Calculated properties

formula, case, functional, remark, ⁷¹Ga C_Q [MHz], η (EFG)
underdense amorphous InGaZnO4 of density 4.75 g/cm³, "Ga atom (bonded to 4 O; 3.18 Å from the defect) at an O vacancy holding two H (charge +2; as one H on metal and a hydroxyl; the missing O was bonded to 2 In, 1 Ga and 1 Zn; nearest metals Ga at 1.9 Å, In at 2.2 Å, In at 2.6 Å, Zn at 2.6 Å and Zn at 3.5 Å)", r²SCAN, such values missed their lab check; a learned potential made the glass, -16.1, 0.72